Within DD-RSH-CAM, a lead dopant on a hafnium site (Pb_Hf) in hafnon (hafnium(IV) silicate) (remark: this charge state isn't settled) is found to have a distance between Pb and its nearest neighbor O in the -1 charge state of 2.24 angstrom, a Pb dopant offset from the lattice site at q = -1 of 0.00 angstrom, a distance between Pb and its nearest neighbor O in the -2 charge state of 2.33 angstrom and a Pb dopant offset from the lattice site at q = -2 of 0.00 angstrom.
Within HSE06, a lead dopant on an aluminum site (Pb_Al) in normal spinel magnesium aluminium oxide is found to have a distance between Pb and its nearest neighbor O in the +1 charge state of 2.10 angstrom, a Pb dopant offset from the lattice site at q = +1 of 0.01 angstrom, a distance between Pb and its nearest neighbor O in the -1 charge state of 2.33 angstrom, a Pb dopant offset from the lattice site at q = -1 of 0.10 angstrom, a distance between Pb and its nearest neighbor O in the -2 charge state of 2.37 angstrom and a Pb dopant offset from the lattice site at q = -2 of 0.00 angstrom.
Pb on Dy's site in Dy2O3 [Ia-3] (on the 8a site with 6 O neighbours at a mean 2.28 Å) was studied in HSE06, where its distance between Pb and its nearest neighbor O in the +1 charge state equals 2.18 angstrom, its Pb dopant offset from the lattice site at q = +1 equals 0.00 angstrom, its distance between Pb and its nearest neighbor O in the -1 charge state equals 2.47 angstrom and its Pb dopant offset from the lattice site at q = -1 equals 0.00 angstrom.
Within HSE06, Pb on Ti's site in tetragonal BaTiO3 [P4mm] (remark: the perfect host is probably unstable at 0 K; this charge state isn't settled) is found to have a distance between Pb and its nearest neighbor O in the +1 charge state of 2.11 angstrom, a Pb dopant offset from the lattice site at q = +1 of 0.10 angstrom, a distance between Pb and its nearest neighbor O in the 0 charge state of 2.11 angstrom, a Pb dopant offset from the lattice site at q = 0 of 0.10 angstrom, a distance between Pb and its nearest neighbor O in the -2 charge state of 2.29 angstrom and a Pb dopant offset from the lattice site at q = -2 of 0.04 angstrom.